Relaxed structures from a DFT study of interstitial O near the interface of amorphous Al2O3 on amorphous InGa3Zn2O8

They can include metastable forms and reference structures, such as a clean host or a free molecule. Learned potentials proposed many of the starting structures, and made any amorphous part.

A periodic cell (Al52Ga30In10O159Zn20, charge +2), relaxed in r2SCAN:
271
Lattice="11 0 0 0 11 0 0 0 25.3497" pbc="T T T"
Ga 8.35 3.884 0.224
O 7.861 9.378 0.227
O 0.273 9.902 0.288
In 2.5 3.898 0.443
Zn 7.564 0.329 0.713
Zn 3.586 0.677 0.683
O 5.587 7.183 0.707
Ga 9.58 9.086 0.928
Ga 5.527 5.221 0.962
Ga 3.42 7.333 1.012
O 8.939 5.448 1.145
O 5.785 3.192 1.212
O 3.671 5.463 1.178
In 10.971 6.182 1.236
O 1.504 7.723 1.204
O 8.97 2.807 1.613
O 2.979 2.285 1.683
Zn 10.918 2.863 1.701
O 3.291 10.106 1.741
O 0.363 0.982 1.769
Zn 1.44 9.709 1.9
O 8.987 10.548 2.137
O 6.275 0.346 2.182
O 0.778 4.463 2.329
O 9.862 7.785 2.329
Ga 6.036 2.087 2.617
Zn 8.295 6.399 2.746
O 6.005 5.505 2.797
O 3.929 7.818 2.789
O 7.25 7.995 3.076
Ga 10.291 0.37 3.16
Zn 8.678 3.675 3.264
Ga 5.62 7.279 3.329
Ga 2.815 1.992 3.461
Ga 3.86 9.865 3.457
In 7.295 10.007 3.462
O 0.384 9.825 3.611
O 4.643 2.532 3.861
Zn 4.772 4.563 3.893
O 0.956 6.715 3.897
O 7.268 2.448 3.959
Ga 10.714 8.067 3.951
Ga 1.272 4.812 4.075
O 2.867 0.333 4.161
O 10.021 1.854 4.279
O 8.736 5.242 4.286
Zn 2.798 7.135 4.321
O 5.429 9.773 4.404
O 1.759 2.948 4.584
O 3.124 5.21 4.705
O 8.672 10.676 4.921
O 2.974 8.893 5.071
Zn 1.605 10.298 5.135
Ga 8.332 1.52 5.209
O 5.196 7.218 5.172
Ga 5.517 2.439 5.539
O 5.906 4.254 5.623
O 10.077 8.019 5.65
Zn 10.744 2.91 5.831
O 0.554 4.707 5.838
Ga 4.655 8.84 5.967
O 6.679 1.145 6.131
In 7.834 4.977 6.18
Zn 4.831 5.85 6.407
O 8.787 2.881 6.486
In 2.489 3.871 6.514
Zn 10.771 6.337 6.56
O 4.071 2.42 6.727
In 9.162 9.574 6.682
O 0.613 10.294 6.747
O 4.588 10.386 7.035
O 7.146 9.14 7.21
O 1.008 2.479 7.431
O 9.199 5.778 7.449
Ga 6.369 10.791 7.385
O 1.301 7.079 7.515
O 6.361 5.975 7.632
Zn 1.596 0.634 7.685
O 3.686 5.096 7.793
O 4.287 7.975 7.848
Ga 0.853 8.775 7.856
O 8.879 0.277 8.009
Ga 4.477 1.854 8.418
In 8.076 2.214 8.454
Zn 2.867 6.733 8.622
O 10.111 8.956 8.6
O 6.162 1.133 8.71
In 6.306 7.792 8.745
Ga 3.925 9.707 8.717
O 3.172 0.674 8.856
Ga 5.506 4.754 8.886
O 2.102 9.389 9.015
O 7.219 3.995 9.108
Ga 0.421 2.708 9.197
Zn 8.958 5.129 9.209
O 9.715 3.227 9.524
O 4.551 3.236 9.628
O 0.306 0.849 9.675
O 5.569 9.64 9.652
Ga 9.663 10.864 9.68
O 1.656 3.912 9.87
O 7.888 7.29 10.029
Ga 9.606 7.908 10.09
O 5.301 6.093 10.154
O 10.333 6.251 10.238
Zn 1.961 0.009 10.326
O 8.281 0.964 10.514
Zn 6.347 0.21 10.564
O 2.495 6.856 10.715
Ga 3.167 3.296 10.811
O 9.91 9.526 11.06
In 0.882 5.358 11.209
Zn 7.18 5.928 11.281
O 3.117 9.85 11.327
O 2.502 1.718 11.496
In 9.112 2.59 11.605
Ga 4.276 6.361 11.718
Ga 2.348 8.352 11.929
O 5.364 1.019 12.048
O 10.961 3.414 12.125
O 8.118 4.449 12.069
O 3.502 4.62 12.063
O 5.989 6.935 12.436
Zn 3.688 0.226 12.549
O 10.388 0.804 12.744
Ga 1.077 1.624 12.719
Ga 10.478 9.884 12.808
O 0.758 8.451 12.972
O 3.521 7.49 13.07
O 8.436 7.997 13.054
O 0.693 5.658 13.258
Ga 6.225 1.829 13.414
O 1.91 0.049 13.473
O 9.136 6.988 13.491
O 8.108 2.075 13.585
O 5.999 3.633 13.636
Ga 6.482 8.252 13.585
Zn 4.129 4.125 13.795
Al 7.787 4.148 13.796
O 6.505 10.039 13.805
Al 0.157 4.086 13.883
O 1.386 2.793 14.031
Al 0.722 7.12 14.214
O 9.705 10.034 14.478
O 9.496 4.162 14.561
Ga 9.38 0.945 14.661
O 7.373 5.566 14.833
Al 3.713 7.512 14.914
O 4.166 5.694 15.04
O 5.515 1.37 15.123
O 3.406 9.344 15.112
Al 2.038 10.495 15.134
O 5.712 7.614 15.163
O 2.061 6.825 15.27
O 10.435 7.297 15.389
Al 6.439 10.841 15.355
O 3.287 3.432 15.531
Al 8.818 6.443 15.544
Al 5.81 5.79 15.708
O 10.517 1.963 15.807
Al 1.512 2.526 15.807
O 0.8 4.311 15.804
Al 2.507 5.146 15.849
O 8.034 0.375 15.941
O 2.315 0.964 16.044
O 8.294 8.159 16.018
Al 9.975 8.986 15.997
O 0.712 9.675 16.028
Al 4.791 2.7 16.191
Al 9.824 3.624 16.366
O 5.804 4.123 16.53
O 5.768 9.786 16.562
Al 6.668 8.207 16.753
Al 4.094 9.366 16.772
O 8.138 2.904 16.925
O 9.016 5.236 16.896
O 3.999 7.644 16.99
O 6.657 6.385 17.235
Al 7.359 4.464 17.35
Al 8.012 1.256 17.494
O 2.591 5.305 17.597
O 4.355 1.94 17.677
O 2.945 10.214 17.676
O 1.593 2.591 17.752
Al 1.195 9.648 17.764
Al 2.736 1.04 17.927
O 10.22 9.145 18.062
O 10.383 3.502 18.179
Al 2.872 6.973 18.155
O 6.593 0.648 18.339
O 1.432 7.984 18.251
Al 1.256 4.342 18.38
O 9.428 0.852 18.475
Al 10.985 1.835 18.549
O 6.964 8.563 18.473
O 0.96 0.238 18.572
O 0.192 5.746 18.624
Al 9.525 5.074 18.973
Al 7.319 6.845 18.951
Al 10.802 7.456 18.961
O 7.596 4.789 19.084
O 9.066 6.883 19.116
Al 5.188 1.581 19.23
Al 9.522 10.277 19.335
Al 6.455 10.087 19.378
O 4.805 9.355 19.646
O 3.44 0.961 19.69
O 3.527 6.798 19.764
O 6.032 2.918 20.146
O 1.968 4.244 20.079
O 6.034 6.45 20.11
O 0.545 1.919 20.25
O 8.033 10.122 20.237
Al 1.078 0.165 20.47
Al 6.219 4.704 20.537
O 5.758 0.465 20.625
Al 4.967 7.83 20.632
O 2.193 9.749 20.594
O 9.859 4.696 20.688
O 0.25 7.507 20.69
Al 3.872 10.496 20.683
Al 3.02 5.5 20.823
O 10.53 10.322 20.752
Al 1.39 3.031 21.265
O 4.442 4.616 21.409
Al 6.639 1.809 21.498
Al 1.804 8.176 21.545
Al 0.106 5.817 21.559
O 6.326 8.605 21.601
O 1.865 6.274 21.908
O 3.671 8.186 21.891
Al 7.691 9.598 21.902
O 8.322 2.349 21.965
O 7.257 4.884 22.037
Al 8.93 4.197 22.147
O 1.085 0.419 22.265
O 2.765 2.45 22.27
O 0.508 4.004 22.405
O 3.99 10.924 22.497
Al 10.704 10.194 22.59
Al 4.202 3.401 22.683
O 9.177 9.069 22.717
O 7.174 0.125 22.845
O 9.846 6.037 22.784
O 5.69 2.461 22.856
O 0.897 8.845 23.041
Al 2.557 0.822 23.053
O 5.075 6.404 23.429
Al 8.531 1.389 23.47
Al 6.654 5.772 23.455
Al 4.278 7.928 23.501
Al 5.451 10.822 23.54
Al 9.314 7.485 23.556
O 10.023 0.487 23.877
O 9.314 3.74 23.935
O 7.643 7.126 24.045
Al 0.08 3.97 24.08
O 5.463 9.151 24.138
O 4.096 3.507 24.442
O 2.949 8.024 24.648
O 2.144 0.55 24.706
Al 5.747 2.604 24.778
O 6.684 4.584 24.83
Al 1.121 8.401 24.79
O 5.162 0.875 24.917
O 7.574 1.927 24.874
O 0.964 5.174 24.999
O 10.335 7.71 24.994
O 0.553 2.602 25.096
Al 6.648 8.206 25.078
Al 0.438 0.757 25.242

A periodic cell (Al52Ga30In10O159Zn20, charge +2), relaxed in r2SCAN:
271
Lattice="11 0 0 0 11 0 0 0 25.3497" pbc="T T T"
Ga 8.347 3.877 0.226
O 7.862 9.378 0.229
O 0.271 9.9 0.297
In 2.493 3.894 0.449
Zn 7.573 0.331 0.722
Zn 3.586 0.669 0.692
O 5.577 7.174 0.691
Ga 9.578 9.084 0.938
Ga 5.521 5.215 0.966
Ga 3.414 7.327 1.019
O 8.935 5.446 1.141
O 5.78 3.189 1.218
O 3.665 5.456 1.185
In 10.97 6.18 1.245
O 1.501 7.721 1.212
O 8.973 2.802 1.61
O 2.974 2.279 1.685
Zn 10.919 2.857 1.71
O 3.285 10.1 1.749
O 0.36 0.977 1.782
Zn 1.433 9.708 1.915
O 8.984 10.547 2.14
O 6.268 0.337 2.178
O 0.777 4.46 2.328
O 9.854 7.78 2.334
Ga 6.028 2.076 2.619
Zn 8.284 6.391 2.741
O 5.998 5.505 2.797
O 3.928 7.809 2.79
O 7.239 7.991 3.052
Ga 10.284 0.363 3.175
Zn 8.679 3.65 3.271
Ga 5.615 7.277 3.345
Ga 2.802 1.984 3.462
Ga 3.849 9.861 3.467
In 7.286 10.002 3.463
O 0.374 9.816 3.622
O 4.631 2.518 3.858
Zn 4.756 4.548 3.875
O 0.945 6.709 3.89
O 7.264 2.433 3.953
Ga 10.701 8.059 3.961
Ga 1.266 4.81 4.077
O 2.846 0.327 4.165
O 10.007 1.853 4.285
O 8.718 5.231 4.273
Zn 2.783 7.136 4.315
O 5.423 9.759 4.403
O 1.753 2.955 4.579
O 3.122 5.217 4.704
O 8.667 10.66 4.921
O 2.97 8.892 5.062
Ga 8.315 1.503 5.216
O 5.204 7.217 5.182
Zn 1.597 10.292 5.157
Ga 5.492 2.425 5.544
O 5.88 4.243 5.604
O 10.056 7.993 5.655
Zn 10.709 2.915 5.848
O 0.536 4.705 5.836
Ga 4.645 8.842 5.982
O 6.659 1.131 6.12
In 7.798 4.959 6.157
Zn 4.785 5.836 6.381
O 8.759 2.873 6.484
In 2.462 3.854 6.519
Zn 10.774 6.332 6.588
O 4.052 2.417 6.727
In 9.133 9.545 6.69
O 0.585 10.273 6.752
O 4.571 10.411 7.025
O 7.11 9.13 7.212
O 0.98 2.475 7.427
O 9.187 5.736 7.407
Ga 6.355 10.792 7.396
O 1.306 7.072 7.522
O 6.318 5.981 7.599
Zn 1.541 0.618 7.721
O 3.654 5.093 7.761
O 4.249 8.006 7.812
Ga 0.825 8.759 7.88
O 8.849 0.269 7.987
Ga 4.458 1.869 8.425
In 8.061 2.216 8.463
O 10.077 8.929 8.606
O 6.146 1.149 8.706
Zn 2.886 6.728 8.664
Ga 3.897 9.736 8.702
In 6.239 7.787 8.756
O 3.155 0.687 8.863
Ga 5.474 4.787 8.903
O 2.076 9.413 9.013
O 7.184 4.016 9.057
Ga 0.398 2.721 9.197
Zn 8.892 5.145 9.187
O 9.687 3.225 9.522
O 0.293 0.847 9.641
O 4.534 3.258 9.629
O 5.547 9.66 9.642
Ga 9.652 10.847 9.646
O 1.646 3.916 9.861
O 7.886 7.17 9.914
O 5.062 6.225 10.006
O 10.341 6.217 10.12
Ga 9.586 7.877 10.15
Zn 1.946 0.02 10.344
O 8.269 0.949 10.493
Zn 6.333 0.229 10.559
O 2.396 6.873 10.74
Ga 3.148 3.31 10.817
O 9.898 9.539 11.024
In 0.833 5.359 11.195
O 3.097 9.85 11.334
O 2.496 1.726 11.498
Zn 7.453 6.04 11.496
In 9.143 2.526 11.618
Ga 4.274 6.397 11.685
Ga 2.296 8.366 11.947
O 5.364 1.065 12.039
O 10.979 3.403 12.112
O 8.156 4.367 12.077
O 3.537 4.638 12.054
O 8.951 7.262 12.34
O 6.008 6.971 12.365
Zn 3.708 0.229 12.544
O 10.387 0.779 12.718
Ga 1.082 1.586 12.733
Ga 10.318 9.83 12.82
O 3.53 7.512 13.046
O 8.469 8.324 13.019
O 0.713 8.47 13.001
O 0.606 5.663 13.248
Ga 6.234 1.851 13.416
O 1.966 0.066 13.491
Ga 6.508 8.296 13.525
O 8.112 2.029 13.592
O 6.048 3.666 13.69
Al 7.847 4.141 13.807
Zn 4.165 4.154 13.779
O 6.464 10.08 13.803
Al 0.145 4.066 13.871
O 1.351 2.766 14.052
Al 0.682 7.115 14.218
O 9.728 10.113 14.546
O 9.509 4.032 14.587
Ga 9.373 0.974 14.71
O 7.501 5.676 14.746
Al 3.715 7.513 14.883
O 4.202 5.716 15.03
O 5.502 1.395 15.117
O 5.752 7.638 15.124
O 3.398 9.33 15.116
Al 2.038 10.49 15.137
O 2.056 6.81 15.24
O 10.314 7.308 15.277
Al 6.421 10.869 15.358
O 3.3 3.448 15.51
Al 5.883 5.813 15.628
Al 8.772 6.521 15.74
Al 1.513 2.518 15.821
O 0.808 4.306 15.822
Al 2.518 5.146 15.843
O 10.536 1.928 15.892
O 8.004 0.398 15.964
Al 9.989 9.004 15.979
O 0.735 9.64 16.044
O 2.324 0.957 16.06
O 8.294 8.245 16.107
Al 4.804 2.727 16.18
Al 9.847 3.601 16.389
O 5.854 4.151 16.474
O 5.748 9.812 16.564
Al 6.637 8.243 16.758
Al 4.083 9.365 16.767
O 9.031 5.209 16.928
O 8.149 2.894 16.973
O 4.037 7.642 16.994
O 6.735 6.398 17.177
Al 7.364 4.44 17.377
Al 8.01 1.243 17.523
O 2.607 5.307 17.593
O 4.374 1.977 17.677
O 2.956 10.214 17.694
O 1.611 2.592 17.762
Al 1.206 9.643 17.782
Al 2.752 1.047 17.928
O 10.252 9.139 18.097
O 10.4 3.5 18.201
Al 2.9 6.97 18.155
O 1.458 7.975 18.26
O 6.587 0.642 18.361
Al 1.267 4.343 18.377
O 9.428 0.84 18.5
Al 10.992 1.825 18.544
O 6.921 8.555 18.488
O 0.968 0.236 18.583
O 0.201 5.748 18.628
Al 7.322 6.849 18.949
Al 9.538 5.073 18.979
Al 10.819 7.46 18.968
O 7.588 4.803 19.095
O 9.072 6.886 19.098
Al 5.193 1.588 19.234
Al 6.447 10.088 19.397
Al 9.527 10.265 19.353
O 3.457 0.97 19.686
O 4.8 9.361 19.676
O 3.537 6.796 19.772
O 1.972 4.246 20.083
O 6.034 6.453 20.106
O 6.036 2.926 20.151
O 8.03 10.098 20.244
O 0.547 1.919 20.254
Al 1.067 0.168 20.483
Al 6.217 4.711 20.546
O 5.762 0.472 20.643
Al 4.964 7.828 20.642
O 2.191 9.758 20.607
O 9.854 4.704 20.696
O 0.249 7.51 20.7
Al 3.867 10.509 20.692
Al 3.019 5.501 20.828
O 10.524 10.324 20.775
Al 1.389 3.032 21.267
O 4.443 4.62 21.418
Al 6.639 1.817 21.505
Al 0.106 5.817 21.568
Al 1.803 8.181 21.557
O 6.325 8.597 21.621
O 1.864 6.276 21.911
O 3.667 8.181 21.902
Al 7.691 9.594 21.916
O 8.321 2.351 21.972
O 7.257 4.888 22.044
Al 8.93 4.199 22.154
O 1.081 0.424 22.278
O 2.764 2.451 22.274
O 0.507 4.005 22.409
O 3.986 10.926 22.505
Al 10.703 10.196 22.607
Al 4.199 3.402 22.689
O 9.177 9.066 22.731
O 9.845 6.036 22.793
O 7.177 0.121 22.857
O 5.689 2.465 22.862
Al 2.554 0.825 23.064
O 0.896 8.847 23.052
O 5.075 6.406 23.427
Al 8.529 1.389 23.477
Al 6.655 5.771 23.464
Al 4.276 7.931 23.512
Al 5.45 10.825 23.545
Al 9.314 7.483 23.567
O 10.02 0.487 23.89
O 9.314 3.738 23.938
Al 0.079 3.967 24.085
O 7.642 7.125 24.053
O 5.462 9.153 24.144
O 4.093 3.51 24.448
O 2.142 0.547 24.716
O 2.947 8.021 24.657
Al 5.742 2.605 24.784
O 6.68 4.581 24.834
Al 1.119 8.401 24.802
O 5.154 0.877 24.919
O 7.57 1.929 24.88
O 0.961 5.173 25.003
O 10.334 7.707 25.003
O 0.553 2.6 25.102
Al 6.648 8.209 25.085
Al 0.437 0.754 25.255

A periodic cell (Al52Ga30In10O159Zn20, charge +2, net moment 2 μB), relaxed in r2SCAN:
271
Lattice="11 0 0 0 11 0 0 0 25.3497" pbc="T T T"
O 7.864 9.387 0.201
Ga 8.327 3.927 0.294
O 0.282 9.923 0.288
In 2.507 3.913 0.458
Zn 7.565 0.332 0.665
Zn 3.595 0.679 0.701
O 5.562 7.233 0.664
Ga 5.522 5.255 0.948
Ga 9.585 9.102 0.931
Ga 3.442 7.372 1.018
O 8.973 5.486 1.119
O 5.802 3.203 1.204
O 3.674 5.492 1.155
O 1.523 7.751 1.2
In 0.008 6.206 1.259
O 8.988 2.825 1.623
O 2.998 2.289 1.68
Zn 10.931 2.874 1.73
O 3.303 10.085 1.721
O 0.374 0.995 1.792
Zn 1.443 9.728 1.917
O 6.283 0.349 2.15
O 8.994 10.565 2.113
O 0.823 4.469 2.304
O 9.872 7.802 2.323
Ga 6.044 2.087 2.605
Zn 8.306 6.401 2.743
O 6.014 5.532 2.769
O 3.947 7.821 2.794
O 7.264 8.007 3.045
Ga 10.281 0.372 3.179
Zn 8.71 3.637 3.314
Ga 5.64 7.299 3.351
Ga 3.867 9.852 3.448
In 7.3 10.021 3.44
Ga 2.83 1.995 3.459
O 0.385 9.834 3.614
O 4.654 2.534 3.847
O 0.96 6.718 3.847
O 7.273 2.428 3.95
Zn 4.793 4.57 3.876
Ga 10.72 8.071 3.954
O 2.87 0.325 4.13
Ga 1.292 4.814 4.062
O 10.01 1.884 4.27
O 8.733 5.243 4.271
Zn 2.799 7.136 4.318
O 5.442 9.759 4.385
O 1.766 2.95 4.568
O 3.133 5.217 4.665
O 8.701 10.677 4.89
O 2.983 8.896 5.054
Zn 1.623 10.309 5.14
Ga 8.329 1.51 5.22
O 5.218 7.216 5.176
Ga 5.521 2.437 5.531
O 5.911 4.255 5.591
O 10.077 8.006 5.645
Zn 10.716 2.94 5.85
O 0.556 4.716 5.811
Ga 4.662 8.841 5.97
O 6.675 1.129 6.113
In 7.819 4.997 6.169
Zn 4.82 5.841 6.398
O 8.769 2.881 6.484
In 2.479 3.864 6.5
Zn 10.785 6.333 6.589
O 4.072 2.422 6.706
In 9.146 9.556 6.67
O 0.61 10.288 6.733
O 4.584 10.415 7.007
O 7.127 9.136 7.196
O 0.991 2.486 7.417
O 9.203 5.752 7.426
Ga 6.365 10.793 7.391
O 1.326 7.078 7.515
O 6.35 5.971 7.622
Zn 1.562 0.631 7.702
O 3.656 5.089 7.749
O 4.27 8.008 7.797
Ga 0.858 8.769 7.848
O 8.859 0.272 7.98
Ga 4.468 1.88 8.407
In 8.065 2.22 8.458
Zn 2.905 6.721 8.646
O 10.106 8.946 8.576
O 6.153 1.155 8.696
In 6.258 7.787 8.748
Ga 3.912 9.737 8.682
O 3.166 0.698 8.849
Ga 5.507 4.788 8.913
O 2.096 9.417 8.999
O 7.199 3.999 9.123
Ga 0.41 2.716 9.187
Zn 8.901 5.126 9.187
O 9.701 3.212 9.519
O 0.304 0.843 9.636
O 4.541 3.262 9.619
O 5.554 9.668 9.626
Ga 9.66 10.849 9.643
O 1.647 3.917 9.86
O 5.056 6.228 9.998
O 7.874 7.25 9.968
Ga 9.597 7.885 10.068
O 10.319 6.219 10.152
Zn 1.961 0.017 10.326
Zn 6.334 0.233 10.549
O 8.273 0.941 10.489
O 2.396 6.872 10.739
Ga 3.155 3.309 10.803
O 9.896 9.515 11.017
In 0.837 5.362 11.189
O 3.097 9.851 11.336
O 2.502 1.728 11.493
Zn 7.45 6.036 11.472
In 9.136 2.531 11.602
Ga 4.267 6.387 11.675
Ga 2.3 8.363 11.941
O 5.362 1.068 12.032
O 3.531 4.632 12.049
O 10.976 3.398 12.108
O 8.162 4.372 12.079
O 5.994 6.936 12.371
Zn 3.702 0.234 12.538
O 8.933 7.209 12.478
O 10.389 0.78 12.693
Ga 1.077 1.596 12.713
Ga 10.353 9.842 12.799
O 3.53 7.508 13.045
O 0.72 8.468 13.003
O 8.437 8.293 13.054
O 0.609 5.654 13.247
Ga 6.231 1.852 13.408
O 1.949 0.068 13.483
Ga 6.459 8.29 13.505
O 8.11 2.023 13.584
O 6.048 3.665 13.689
Zn 4.164 4.147 13.77
Al 7.843 4.144 13.802
O 6.434 10.071 13.793
Al 0.136 4.059 13.861
O 1.334 2.755 14.054
Al 0.676 7.107 14.212
O 9.733 10.112 14.519
O 9.503 4.031 14.587
Ga 9.366 0.967 14.693
O 7.494 5.668 14.756
Al 3.7 7.503 14.876
O 4.19 5.706 15.026
O 5.496 1.395 15.112
O 5.734 7.633 15.119
O 3.371 9.321 15.109
Al 2.017 10.488 15.125
O 2.044 6.799 15.243
O 10.307 7.302 15.27
Al 6.408 10.865 15.345
O 3.291 3.435 15.502
Al 5.871 5.806 15.621
Al 8.765 6.518 15.742
Al 1.504 2.505 15.819
O 0.797 4.293 15.828
Al 2.508 5.129 15.831
O 7.999 0.384 15.949
O 10.521 1.914 15.894
Al 9.979 9.003 15.95
O 0.719 9.64 16.049
O 2.319 0.945 16.061
O 8.288 8.245 16.099
Al 4.795 2.72 16.179
Al 9.842 3.593 16.381
O 5.841 4.146 16.473
O 5.727 9.813 16.553
Al 6.622 8.243 16.733
Al 4.061 9.363 16.75
O 9.017 5.202 16.933
O 8.141 2.888 16.969
O 4.024 7.641 16.991
O 6.717 6.401 17.17
Al 7.348 4.429 17.372
Al 8.012 1.234 17.506
O 2.604 5.287 17.581
O 4.373 1.981 17.685
O 2.958 10.208 17.71
O 1.599 2.582 17.757
Al 1.196 9.642 17.786
Al 2.749 1.045 17.93
Al 2.874 6.954 18.124
O 10.253 9.139 18.125
O 10.389 3.495 18.196
O 6.587 0.642 18.34
O 1.457 7.977 18.265
Al 1.246 4.339 18.357
O 9.407 0.823 18.515
Al 10.978 1.816 18.54
O 6.902 8.561 18.462
O 0.959 0.233 18.585
O 0.197 5.76 18.586
Al 9.538 5.094 18.936
Al 7.316 6.856 18.923
Al 10.814 7.464 18.971
O 7.551 4.82 19.089
O 9.059 6.893 19.07
Al 5.2 1.605 19.248
Al 6.432 10.103 19.348
Al 9.508 10.246 19.372
O 3.446 0.976 19.688
O 3.528 6.754 19.741
O 4.831 9.329 19.735
O 1.942 4.239 20.071
O 0.529 1.917 20.248
O 6.077 2.899 20.184
O 6.065 6.504 20.15
O 7.991 10.009 20.256
Al 1.053 0.169 20.479
O 5.747 0.455 20.607
Al 6.231 4.695 20.551
Al 4.854 7.765 20.591
O 2.18 9.756 20.603
O 9.861 4.753 20.657
O 0.224 7.523 20.704
Al 3.859 10.518 20.684
Al 2.995 5.473 20.822
O 10.49 10.359 20.802
Al 1.371 3.027 21.26
O 4.445 4.609 21.373
Al 0.106 5.845 21.544
Al 6.68 1.745 21.565
Al 1.771 8.181 21.552
O 6.386 8.484 21.759
O 1.862 6.259 21.917
O 3.66 8.162 21.887
O 8.363 2.391 21.964
O 7.279 4.903 22.039
Al 7.728 9.675 21.973
Al 8.963 4.247 22.112
O 1.087 0.447 22.271
O 2.759 2.484 22.274
O 0.449 3.977 22.394
O 3.968 10.942 22.49
Al 10.709 10.242 22.633
Al 4.213 3.42 22.682
O 7.071 0.144 22.767
O 9.843 5.995 22.815
O 9.188 9.1 22.778
O 5.696 2.476 22.868
Al 2.554 0.856 23.06
O 0.897 8.869 23.051
O 5.066 6.353 23.397
Al 6.658 5.776 23.453
Al 4.257 7.857 23.492
Al 5.431 10.846 23.515
Al 8.786 1.785 23.592
Al 9.332 7.481 23.573
O 10.068 0.583 23.922
O 9.33 3.623 23.949
O 7.657 7.122 24.041
O 5.522 9.108 23.97
Al 0.109 3.993 24.089
O 4.102 3.507 24.446
O 2.964 8.056 24.647
O 2.159 0.57 24.713
Al 5.745 2.594 24.78
O 6.708 4.618 24.843
Al 1.132 8.426 24.801
O 5.168 0.854 24.921
O 7.572 1.955 24.879
O 0.976 5.208 24.987
O 10.353 7.722 24.998
O 0.589 2.635 25.118
Al 6.664 8.212 25.054
Al 0.469 0.781 25.279
